[rev-vdW-DF2] reaction CoCl2* + SiH3* → CoCl* + SiH3Cl* on the Co/Si-terminated CoSi(100) surface (remark: this method puts whole depositions too far uphill): reaction energy with each species adsorbed separately = 0.53 eV
[rev-vdW-DF2 on r2SCAN+rVV10 geometries] a-SiCN:H (39 at.% H, Si36N22C28H54), reaction Si-H + NH3 → Si-NH2 + H2 of one molecule with one Si-H bond, site-averaged over 3 representative bonds (remark: the same calculation in r2SCAN+rVV10 missed its lab check on reaction energies; the glass is a bond-switching model; at some sites it includes a lasting rearrangement of the glass): overall reaction energy from the separated molecule and glass to the reacted glass and gaseous by-product (negative if exothermic) = -0.37 eV
[ωB97M-V//r2SCAN+rVV10] a-TiO2 slab with 4.1 surface OH per nm², reaction [C5H13O2Si]* + Ru(tmm)(CO)3 → [C5H13O2Si]Ru(tmm)(CO)2* + CO (Ru(tmm)(CO)3 = tricarbonyl(trimethylenemethane)ruthenium) at a full inhibitor layer of trimethoxy(propyl)silane (bound by Si(nPr)(OMe)3 + H* → SiC5H13O2* + CH4O; 2.0 per nm²), 1.46 nm² supercell (remark: not checked against measurements; one patch of a glass that a learned potential made): E(adsorbed products) − E(separated reactants) = 0.39 eV, E(separated products) − E(separated reactants) = 0.60 eV
[optB88-vdW//rev-vdW-DF2] the reaction RuCp2* + O* → Ru(Cp)* + cyclo[CH(O)CHCHCHCH]* on Ru(10-15) (remark: this method puts whole depositions too far uphill): reaction energy with each species adsorbed separately = -0.36 eV
[optB88-vdW//r2SCAN+rVV10] a-SiO2 slab with 4.1 surface OH per nm², reaction [C2H5O]* + MoOCl4 → Cl* + [C2H5O]MoOCl3 at a full inhibitor layer of ethanol (bound by EtOH + OH* → C2H5O* + H2O; 3.4 per nm²), 1.45 nm² supercell (remark: not checked against measurements; one patch of a glass that a learned potential made; the slab has a lower form): E(adsorbed products) − E(separated reactants) = -0.61 eV, E(separated products) − E(separated reactants) = 0.11 eV
[optB88-vdW//rev-vdW-DF2] reaction Ru(CH3C(CH)C(CH2)CH3)* → Ru* + CH3C(CH)C(CH2)CH3* on Ru/Si-terminated CsCl-type RuSi(110) (remark: this method puts whole depositions too far uphill): reaction energy with each species adsorbed separately = 0.90 eV
[RPBE//rev-vdW-DF2] transformation of surface-bound Ta(NH2)F4 into surface-bound Ta(HF)(NH)F3 on the nitrogen-terminated (10-11) face of epsilon-TaN (remark: this method puts whole depositions too far uphill): reaction energy with each species adsorbed separately = 0.71 eV
[r2SCAN+rVV10//rev-vdW-DF2] Si2H6(ads) → SiH3SiH2(ads) + H(ads) on Mo(110) at a Si precoverage of 10.7 nm⁻², surface cell area 1.12 nm² (remark: not checked against measurements): reaction energy with each species adsorbed separately = -1.37 eV
[RPBE//rev-vdW-DF2] CCCCC* → CCC* + C2* on Rh(211) (remark: not checked against measurements): reaction energy with each species adsorbed separately = -0.77 eV
[optB88-vdW//rev-vdW-DF2] reaction TiI* → Ti* + I* on Si-terminated TiSi(210) (axes b < c < a) (remark: this method puts whole depositions too far uphill): reaction energy with each species adsorbed separately = 1.04 eV
[optB88-vdW//rev-vdW-DF2] the reaction Ni(C2H4)Cl* → NiCl* + C2H4* on Al/Ni-terminated NiAl(110) (remark: this method puts whole depositions too far uphill): reaction energy with each species adsorbed separately = 0.74 eV
[RPBE//r2SCAN+rVV10] uncovered Si(100)-p(2×2) with buckled surface dimers, reaction MoO2Cl2 → MoO2Cl* + Cl* (dissociative adsorption), 1.18 nm² surface cell (remark: not checked against measurements): E(product) − E(separated reactants) = -2.14 eV
[HSE06-D3(BJ)//r2SCAN+rVV10] amorphous Si3N4 film surface with NH2 and NH site densities of 4.3 and 4.3 nm⁻², respectively, reaction NH2* + Si(OH)(OtBu)3 → C12H27O4Si* + NH3 (Si(OH)(OtBu)3 = tris(tert-butoxy)(hydroxy)silane), 1.16 nm² supercell (remark: not checked against measurements; its edge-sharing tetrahedra may be unusually reactive; one patch of a glass that a learned potential made; the gaseous product is hardly bound there; the slab has a lower form): E(adsorbed products) − E(separated reactants) = -1.65 eV
[rev-vdW-DF2] reaction Al(N(CH3)2)(Me-amd)* → Al(N(CH3)2)* + Me-amd* on Al-terminated θ-CuAl2(001), Me-amd: N,N'-dimethylacetamidinate (remark: this method puts whole depositions too far uphill): reaction energy with each species adsorbed separately = -0.11 eV
[optB88-vdW//rev-vdW-DF2] reaction MoCl4* + SiH3* → MoCl3* + SiH3Cl* on Si-terminated hexagonal MoSi2(10-11) (remark: this method puts whole depositions too far uphill; the surface itself rearranges): reaction energy with each species adsorbed separately = -0.21 eV
[optB88-vdW//rev-vdW-DF2] OBO* → BO* + O* on Ir(211) (remark: not checked against measurements): reaction energy with each species adsorbed separately = 0.34 eV
[r2SCAN+rVV10] bare TiN(100), reaction [C2H3O2]* + Mo(PhEt)2 → [C2H3O2]Mo(PhEt)* + PhEt (Mo(PhEt)2 = bis(ethylbenzene)molybdenum) at a full inhibitor layer of acetic acid (bound by AcOH → C2H3O2* + ½ H2; 5.6 per nm²), 1.78 nm² cell (remark: not checked against measurements): E(adsorbed products) − E(separated reactants) = 1.52 eV, E(separated products) − E(separated reactants) = 2.01 eV
[r2SCAN+rVV10//rev-vdW-DF2] the reaction SiH3I* → SiH3* + I* on Si-terminated tetragonal WSi2(112) (remark: not checked against measurements): reaction energy with each species adsorbed separately = -1.44 eV
[ωB97M-V//r2SCAN+rVV10] otherwise H-covered 4H-SiC(0001), reaction SiCl2(g) → SiCl2* (addition to dangling bonds; one Si atom bonds to the bare site) at a bare Si atom, a neighbouring Si bears H, 0.98 nm² cell (remark: not checked against measurements): E(product) − E(separated reactants) = -1.48 eV
[optB88-vdW//r2SCAN+rVV10] amorphous WO3 with 4.1 OH/nm² (model of the native oxide on W), reaction O-H* + HfCl4 → O-HfCl3* + HCl at a full inhibitor layer of (dimethylamino)trimethylsilane (bound by SiMe3(NMe2) + H* → SiC3H9* + C2H7N; 2.7 per nm²), less one molecule per cell,, 1.46 nm² supercell (remark: not checked against measurements; one patch of a glass that a learned potential made): E(separated products) − E(separated reactants) = 0.12 eV
[rev-vdW-DF2] MoCl2(ad) → MoCl(ad) + Cl(ad) on β-Mo2N(001) (Mo/N-terminated) (remark: this method puts whole depositions too far uphill): reaction energy with each species adsorbed separately = 0.31 eV
[r2SCAN+rVV10] amorphous HfO2 with an areal OH density of 6.7 groups/nm², reaction O-H* + O-Hf(C5H5)(NMe2)2* → (O)2Hf(C5H5)(NMe2)* + HNMe2 (later ligand exchange; following O-H* + HfCp(NMe2)3 → O-Hf(C5H5)(NMe2)2* + HNMe2; the grafted Hf is bonded to one O and one OH of the surface), 1.19 nm² surface cell (remark: not checked against measurements; one patch of a glass that a learned potential made): energy of reaction to the separated products = -0.47 eV, ΔE_rxn (adsorbed products, before desorption) = -0.20 eV
[rev-vdW-DF2//r2SCAN+rVV10] hydroxylated monoclinic ZrO2(-111) with 4.5 bridging OH nm⁻², reaction O-[C3H9Si]* + Hf(NMe2)4 → O-Hf(NMe2)3* + [C3H9Si]NMe2 (Hf(NMe2)4 = tetrakis(dimethylamido)hafnium) at a full inhibitor layer of (dimethylamino)trimethylsilane (bound by SiMe3(NMe2) + H* → SiC3H9* + C2H7N; 3.0 per nm²), less one molecule per cell,, 1.33 nm² supercell (remark: not checked against measurements; the separated products may be too high): E(separated products) − E(separated reactants) = -0.41 eV
[r2SCAN+rVV10//rev-vdW-DF2] the reaction RuCl2(CO)3* + AlCl3* → RuCl(CO)3* + AlCl4* on Al-terminated RuAl(100) (remark: this method puts whole depositions too far uphill): reaction energy with each species adsorbed separately = -0.82 eV
[rev-vdW-DF2] the reaction SiIN(CH3)2* → N(CH3)2* + SiI* on Si/Ti-terminated C54-TiSi2(131) (axes a < b < c) (remark: not checked against measurements; a bond is so stretched that an adsorbate may be little more than its pieces; the surface itself rearranges): reaction energy with each species adsorbed separately = 0.89 eV
[optB88-vdW//rev-vdW-DF2] reaction PH3(a) → PH2(a) + H(a) on δ-Ni2Si(100), Ni termination, b < a < c axis convention (remark: not checked against measurements): reaction energy with each species adsorbed separately = -0.28 eV